| Crystal | Symmetry | System | Method | Remark | Result |
|---|---|---|---|---|---|
| a single Ga adatom on monolayer 1T-PtS2 | - | - | transition-state theory on r2SCAN+rVV10 | this method missed its lab check on barriers; may depend on the cell and k-mesh | rate per path of hopping in the easiest direction (25 °C) 1.5e+10 s⁻¹; rate per path of hopping in the easiest direction (100 °C) 3.9e+10 s⁻¹ |
| GaN | - | As_N–Li_Ga complex, charge +1, spin 1/2, about C1 symmetry, nucleus: Ga with 4 N at 1.90 to 1.97 Å, 3.22 Å from the atom with the most spin | PBEsol on HSE06 geometries | a lower, rearranged state exists; the isotropic part lacks core polarization | isotropic ⁶⁹Ga hyperfine coupling a -20.5 MHz; axial ⁶⁹Ga hyperfine coupling b (A∥ = a + 2b) -0.56 MHz |
| amorphous indium-gallium oxide (2:1 In:Ga) | - | In atom (bonded to 6 O; to 5 O without the defect; 2.47 Å from the defect) at interstitial H (charge +1; as a hydroxyl; nearest metals In at 2.5 Å, In at 2.6 Å, In at 2.7 Å, In at 2.7 Å and Ga at 3.2 Å) | LAK on r2SCAN geometries | such values missed their lab check, which had only other elements; a learned potential made the glass | quadrupole coupling C_Q of ¹¹⁵In 253 MHz |
| MgO | - | N_O–Vac_O complex, charge +2, spin 1/2, about C2 symmetry, nucleus: O with 6 Mg at 2.06 to 2.18 Å, 2.89 Å from the atom with the most spin, mean of 2 alike | r2SCAN on HSE06 geometries | in a test radical the isotropic part was over 25% off the all-electron value | isotropic ¹⁷O hyperfine coupling a -6.29 MHz; axial ¹⁷O hyperfine coupling b (A∥ = a + 2b) -5.19 MHz |
| Si(OEt)4 adsorbed on bare Cu(100) | - | coverage 0.99 per nm², intact | r2SCAN+rVV10 | this method missed its lab check | adsorption energy (negative if bound) -1.52 eV |
| heavily Ti-doped 4H-SiC (P6_3mc) with 2.78% substitution on the C sublattice (1.3×10²¹ cm⁻³) | - | periodic array of neutral dopants, site beside 4 Si (quasi-cubic), at the undoped r2SCAN lattice, site symmetry m, no spin-orbit coupling | r²SCAN | not checked against measurements | calculated mean energy of the second-lowest Ti d level in the gap (above the valence band edge) 1.86 eV; calculated bottom of the second-lowest Ti d level in the gap (above the valence band edge) 1.66 eV; calculated top of the second-lowest Ti d level in the gap (above the valence band edge) 1.97 eV; filling of the second-lowest Ti d level in the gap 100 %; share on Ti of the second-lowest Ti d level in the gap 48 % |
| amorphous gallium-zinc oxide (1:5 Ga:Zn) | - | H atom (neighbours Zn at 1.67 Å (which has 3 O), Zn at 1.69 Å (3 O); nearest O at 2.79 and 2.87 Å) at an O vacancy holding one H (charge 0; as H on metal; the missing O was bonded to 1 Ga and 2 Zn; nearest metals Ga at 1.8 Å, Zn at 1.9 Å, Zn at 1.9 Å, Zn at 3.2 Å and Zn at 3.3 Å) | LAK on r2SCAN geometries | not checked against measurements; a learned potential made the glass; it may ionize in a larger cell; this form is never the stable one in HSE06 | isotropic ¹H hyperfine coupling 139 MHz; principal ¹H hyperfine value (smallest in size) 136 MHz; principal ¹H hyperfine value (middle in size) 137 MHz; principal ¹H hyperfine value (largest in size) 146 MHz |
| Y/F co-doped BaZrO3 perovskite (1 Y replacing Zr and 1 F replacing O per 8 f.u.) | - | lowest arrangement found, stress-free, space group Cm, pseudocubic axes a ≤ b ≤ c | LDA | the same calculation in r2SCAN+rVV10 missed its lab check; the cell is polar, so this may be a frozen ferroelectric's response | soft-mode frequency along a 110 cm-1; soft-mode frequency along b 104 cm-1; soft-mode frequency along c 104 cm-1; soft-mode share of the ionic permittivity along a 0.38; soft-mode share of the ionic permittivity along b 0.11; soft-mode share of the ionic permittivity along c 0.11 |
| bare Ge(100), with buckled dimers (p(2×2)) | - | C atom (bonded to H and 2 C, and to Ge of the surface; one of 2 alike) of intact adsorbed benzene, coverage 0.78 per nm² | r2SCAN+rVV10 | - | bond length C-H 1.09 Å; bond length C-C 1.48 Å; bond length C-Ge (to the surface) 2.08 Å; height above the adsorbate-free surface's top heavy atom 1.6 Å |
| cubic Y2O3 | Ia-3 | Ge_Y–O_i complex, charge 0, spin 1/2, on the Y site with 6 O at a mean 2.28 Å, about C1 symmetry, nucleus: O with 1 Ge at 1.75 Å and 3 Y at 2.43 to 3.03 Å, 2.19 Å from the atom with the most spin | HSE | this charge is never the stable one | isotropic ¹⁷O hyperfine coupling a -111 MHz; axial ¹⁷O hyperfine coupling b (A∥ = a + 2b) -22.5 MHz; quadrupole coupling eQVzz/h of ¹⁷O -6.81 MHz; field-gradient asymmetry η 0.34; net spin on the atom (in its Voronoi cell) 0.138 electrons; net s spin on the atom (in its PAW sphere) 0.014 electrons |
| HfZrO4 | Pc | Mg_Hf–N_O complex, polar orthorhombic phase, Hf and Zr in alternate (001) planes, charge +3, at a 3-fold site of O, C1 symmetry, local vibrational mode: the 2nd highest of 3, an asymmetric O-N-O stretch | r²SCAN | its lab check passed, but had no case like this | isotope shift of the harmonic wavenumber (¹⁵N in place of ¹⁴N at the defect's N) -26.1 cm-1 |
| AlH2(dmap) adsorbed on Al-terminated Ni2Al3(10-11) | - | dmap: 1-dimethylamino-2-propoxide | detailed balance with unit sticking on r2SCAN+rVV10//rev-vdW-DF2 | the same calculation in rev-vdW-DF2 missed its lab check on binding energies | log10 of the desorption rate constant in s⁻¹ (200 °C) -11.0; log10 of the desorption rate constant in s⁻¹ (300 °C) -5.8; log10 of the desorption rate constant in s⁻¹ (400 °C) -2.2 |
| β-Si3N4(10-10) with 4.5 NH2/nm² and 4.5 NH/nm² | - | band of the N-H stretch of weakly hydrogen-bonded NH bonded to two Si (3 modes per cell) at the reacting site after the step N-H* + HfCl4 → N-HfCl3* + HCl, 1.3 nm² cell | r2SCAN+rVV10 | such values missed their lab check in r2SCAN+rVV10; the product may have lower forms | harmonic wavenumber of the band's lowest mode 3470 cm-1; harmonic wavenumber of the band's highest mode 3514 cm-1; harmonic wavenumber (as seen by a field normal to the surface) 3493 cm-1; harmonic wavenumber (as seen by a field parallel to the surface) 3486 cm-1 |
| SrF2(s) | Fm-3m | etch reaction SrF2(s) + PEt3(g) → SrF2(PEt3)(g) | ωB97M-V//r2SCAN+rVV10 | only r2SCAN+rVV10 has a lab check's verdict | overall reaction energy per atom removed 3.82 eV |
| reaction [TiO(C2H4NO2)(OH)3(H2O)]²⁻ + C2H5NO2 ⇌ [TiO(C2H4NO2)2(OH)2]²⁻ + 2 H2O in aqueous solution | - | ligand, in any protonation state: glycinate | r2SCAN-D4/SMD//B3LYP-D4 with no outer waters | not checked against measurements, and ωB97M-V/SMD's mean absolute error on binding constants is 9.3 log units | log10 of the equilibrium constant at 25 °C 6.8 |
| 4H-SiC(1-100)/SiO2 interface structure | - | O atom (bonded to 3 Si at 1.75 to 1.80 Å; 4.4 Å from the defect's centre; 2.8 Å into the amorphous SiO2 from the interface) at an O vacancy (charge +2; 5.4 Å into the amorphous SiO2 from the interface) in a stack | PBEsol ΔSCF on HSE06 geometries | atoms' shifts narrowly missed their lab check; one small model of the interface | core-level O 1s binding-energy shift (relative to the same atom without the defect) 3.05 eV; initial-state part of the O 1s shift (relative to the same atom without the defect) 3.44 eV; final-state (screening) part of the O 1s shift (relative to the same atom without the defect) -0.39 eV |
| amorphous gallium-zinc oxide (2:1 Ga:Zn) | - | O atom (bonded to 2 Ga and 1 Zn; 3.12 Å from the defect) at interstitial H (charge +1; as a hydroxyl; nearest metals Ga at 2.5 Å, Zn at 2.6 Å, Ga at 3.2 Å, Zn at 3.3 Å and Ga at 3.3 Å) | r²SCAN | not checked against measurements; a learned potential made the glass; includes a lasting rearrangement of the glass; without the cell's charged background, about 0.2 eV higher per unit of positive charge; with the core hole its sign may differ | initial-state O 1s binding-energy shift (relative to its element's mean in the defect-free film) 0.13 eV; initial-state O 1s binding-energy shift (relative to the same atom without the defect) 0.07 eV |
| bare Ta(110) surface | - | ordered monolayer of the alcohol C12H26O (R-OH → RO* + ½ H2, R = dodecyl), 3.72 molecules per nm², 2 per cell | optB88-vdW on rev-vdW-DF2 geometries | not checked against measurements | reaction energy per molecule (from the uncoated surface and the gas, negative if favourable) -3.58 eV |
| GaP | - | Cr_Ga defect, charge -1, 4 unpaired electrons, no free-carrier scattering, 1e20 defects/cm³, 300 K, relaxation-time approximation | HSE06 (partly with r2SCAN force constants) + T-matrix and Boltzmann transport | the same calculation in r2SCAN missed its lab check on dopants that give free carriers; the defect's scattering is probably a little low; leaves out scattering by the defect's spin or reorientation; rough, as its electronic state depends on the k-points | phonon frequency (below which 50% of the heat is carried) 2.4 THz; phonon mean free path (below which 50% of the heat is carried) 100 nm |
| bare TiN(100) | - | surface N atom (bonded to 5 Ti, and to Ti of the adsorbate; 0.1 Å above the adsorbate-free surface's top heavy atom) beside the adsorbed product of the step TiCl4 → TiCl3* + Cl*, coverage 0.86 per nm² | r2SCAN+rVV10 | not fully relaxed in its magnetic state; the product may have lower forms | shortest bond length N-Ti 2.07 Å; longest bond length N-Ti 2.22 Å; bond length N-Ti (to the adsorbate) 1.96 Å |
| first transition state in the aqueous cleavage of the Si-Sb bond of SiF3-SbH2 (a cluster model of antimony-doped silicon) by water | - | 3 further explicit waters, in pure water, associative path; at this point: Si-O forms and H transfer | ωB97M-V/SMD//B3LYP-D4 | - | Si-Sb Wiberg bond order (bond to the leaving group) 0.93; intrinsic atomic orbital charge on the central Si 1.65 e; intrinsic atomic orbital charge on the leaving Sb 0.15 e; Si-O Wiberg bond order (forming bond) 0.24 |
| the gas-phase protolysis ScHBr2 + H2 → ScH2Br + HBr | - | - | collision-limit rate theory on CCSD(T)//ωB97X-D3(BJ) | the same calculation in ωB97M-V missed its lab check on rates; no saddle was found, and the real rate may be far lower | log10 of an upper bound on the rate constant in cm³ molecule⁻¹ s⁻¹ (100 °C, high-pressure limit) -39.3; log10 of an upper bound on the rate constant in cm³ molecule⁻¹ s⁻¹ (200 °C, high-pressure limit) -32.6; log10 of an upper bound on the rate constant in cm³ molecule⁻¹ s⁻¹ (300 °C, high-pressure limit) -28.3; log10 of an upper bound on the rate constant in cm³ molecule⁻¹ s⁻¹ (400 °C, high-pressure limit) -25.3 |
| vacant Si site near the boundary between SiO2 and a Si(111) substrate | - | 7.8 Å into the Si from interface 2, at a site bonded to 4 Si, Fermi level at the VBM of Si, against Si | HSE | one site in one model; a nearby site is lower; a lower state of another sort isn't counted; not checked against measurements | formation energy (charge 0) 4.10 eV; formation energy (charge -1) 4.90 eV |
| α-quartz SiO2 | P3221 | As on Si's site next to Zr on Si's site, net spin 1 μB at charge 0 and 0 μB at charge -1 | HSE | one charge is never the lowest (negative U); such values missed their lab check | emission width at 0 K (electron capture at charge 0) 0.65 eV; emission width at 0 K (hole capture at charge -1) 0.58 eV |
| S_O near the a-HfO2/monolayer MoS2 interface | - | 1.4 Å into the amorphous HfO2 from interface 2, at a site bonded to 4 Hf | TASK | one site in one model; includes a wider rearrangement of the stack; not converged with the cell's size; the same calculation in HSE06 missed its lab check | transition level above valence band of monolayer MoS2 (+2/0) 1.33 eV |
| amorphous InGaZnO_x (In/Ga/Zn molar ratio 1/4/1) | - | O atom (neighbours Ga at 1.85 Å (which has 4 O), Ga at 1.90 Å (5 O), In at 2.12 Å (6 O); 3.77 Å from the defect) at an O vacancy (charge +2; the missing O was bonded to 2 Ga and 1 Zn; nearest metals Zn at 2.0 Å, Ga at 2.4 Å, Ga at 3.0 Å, Zn at 3.5 Å and In at 3.6 Å), 1 eV broadening, energy scale calibrated to ZnO's measured peak | r2SCAN with a full core hole | such values missed their lab check; a learned potential made the glass | onset of the O K-edge absorption (where the cross-section reaches 0.25 Mb) 532.17 eV; centroid of the O K-edge absorption (over 528 to 548 eV) 539.19 eV; peak energy of the O K-edge absorption (1st of 2 peaks) 534.0 eV; peak energy of the O K-edge absorption (2nd of 2 peaks) 540.2 eV |
| the second transition state in the aqueous cleavage of the Si-Ge bond of SiF3-Ge(SiH3)3 (a cluster model of SiGe) by F⁻ | - | 3 further explicit waters, etchant at 1 mol/L, associative path; at this point: Si-O forms | B3LYP-D4/C-PCM | - | Si-Ge distance (bond to the leaving group) 2.415 Å; magnitude of the imaginary frequency 57 cm-1; Si-O distance (forming bond) 2.748 Å; angle between the forming bond and the bond to the leaving group 80 degrees |
| bare Rh(111) surface | - | ordered monolayer of the carboxylic acid C7H5F9O2 (R-COOH → RCOO* + ½ H2, R = 1H,1H,2H,2H-perfluorohexyl), 2.3 molecules per nm², 1 per cell | rev-vdW-DF2 | not checked against measurements | reaction energy per molecule (from the uncoated surface and the gas, negative if favourable) -1.21 eV; reaction energy per area (from the uncoated surface and the gas, negative if favourable) -2.8 eV/nm²; work function of the uncoated surface 5.46 eV |
| Pt(111) with adsorbed CH3C(CH2)(CH3)NH2 | - | - | r2SCAN+rVV10//rev-vdW-DF2 | the same calculation in rev-vdW-DF2 missed its lab check | formation energy (against CH4(g), NH3(g) and H2(g)) 1.48 eV |
| amorphous InGaZnO4 bearing 6.9 OH groups per square nanometer | - | Ta atom (in C6H19N3OTa; bonded to O and 3 N, and to 2 O of the surface) of the adsorbed product of the step O-Ta(NMe2)4* + H2O → O-Ta(NMe2)3(OH)* + HNMe2 (earlier: Ta(NMe2)5 binds at O-H and loses NMe2 as HNMe2), coverage 0.86 per nm² | r2SCAN ΔSCF on r2SCAN+rVV10 geometries | not checked against measurements; one small patch, and a learned potential made the glass; the surface is metastable, as it has a lower form; the product may have lower forms; less sure for a transition metal in a compound | core-level Ta 4f7/2 binding-energy shift (relative to Ta bonded to 5 N in gaseous Ta(NMe2)5) 0.77 eV; initial-state part of the Ta 4f7/2 shift (relative to Ta bonded to 5 N in gaseous Ta(NMe2)5) 1.37 eV; final-state (screening) part of the Ta 4f7/2 shift (relative to Ta bonded to 5 N in gaseous Ta(NMe2)5) -0.60 eV |
| adsorbed W(CO)6 on clean GaAs(110) | - | coverage 0.74 per nm², intact | r2SCAN+rVV10 | this method missed its lab check | adsorption energy (negative if bound) -0.58 eV |
| amorphous phase of ZnSnO3 | - | reaction Sn-O + HF → Sn-F + H-O of one molecule with one Sn-O bond, lowest found in a search over such bonds | r2SCAN+rVV10 | barely checked against measurements; a learned potential made the glass; probably about 0.2 eV too low, to judge by coupled cluster on molecules; the search is unsure in glasses with a metal; the molecule may have easier ways to react; the attacked bond doesn't fully break; the energy may include a settling of the glass | transition-state energy (relative to the free gas and the empty glass) -0.12 eV |